DFT results

formula  space group  case  method  remark  ionization potential (IP) [eV]
Sr2ZnPBi  Cmc21  (110) surface, 8.5 Å film  MVS  -  2.67
scheelite-type cesium pertechnetate  -  (001) slab, t_film = 13.9 Å  AM05  -  6.98
MgB2F8  C2/m  sheet, 1 layer  r2SCAN  -  11.18
NaLiZnTe2  P3m1  (11-20) slab, t_film = 6.6 Å  LDA  -  5.28
KScS2  R-3m  (11-20) slab, t_film = 9.5 Å  r2SCAN  -  4.66
CaAgF3  R3c  (11-20) slab, t_film = 11.9 Å  HISS  -  7.74
lanthanum tantalate  I41/a  (101) slab, t_film = 4.9 Å  PBEsol  -  6.91
KSnH  P21/m  (010) slab, t_film = 11.4 Å  HSE06  -  3.08
SrSbO2Cl  P21/m  (010) slab, t_film = 12.5 Å  r2SCAN  -  5.50
CuSe2Cl  P21/c  free-standing 2D crystal, 2-layer slab  r²SCAN+D3(BJ)-ATM  -  5.70
La2FeSnO6  R-3  (11-20) surface, 11.6 Å film  HSE06  not the ground state; doubtful  5.72
PbCd3Se2Te2  Amm2  (010) slab, t_film = 15.1 Å  HSEsol  -  5.57
lithium metaplumbate  -  (010) surface slab, around 14 angstroms thick, outermost lead swapped out for zirconium  r2SCAN  -  5.73
BaO3  Aea2  (010) slab, t_film = 14.3 Å  r²SCAN+D3(BJ)  -  4.68
YFeF6  Fm-3m  (001) slab, t_film = 8.2 Å  r2SCAN  -  8.46
Tl5BiTe4  -  (110) surface slab, slab thickness of about 9 Å, indexed in the ordered cell, Tl atoms nearest the surface replaced with Rb  r2SCAN  -  3.88